Simulation summary

antiperovskite Ca$_3$SbN by r2SCAN meta-GGA → total (electronic + ionic) dielectric constant 23
orthorhombic YB$_3$O$_6$ in Ibam, #72 by r2SCAN+rVV10 → total (electronic + ionic) dielectric constant 8
orthorhombic Al$_2$O$_3$ in Cmc2$_1$, #36 by r2SCAN meta-GGA → total (electronic + ionic) dielectric constant 13; vs experiment: Al2O3 (phase not stated): static permittivity 9.6 (ceramic, at 60 Hz)
triclinic Ti(SCN)$_2$Cl$_2$ in P$\bar{1}$, #2 by r2SCAN+D4 → total (electronic + ionic) dielectric constant 10